Calculated properties

Formula & Space group & Theory & Average DOS within approximately ±0.4 eV of the Fermi level [states/eV per atom] \\
\hline
La$_3$Pt$_4$Ge$_2$Si$_2$ & Immm, No. 71 & DFT (r2SCAN) & 0.592 \\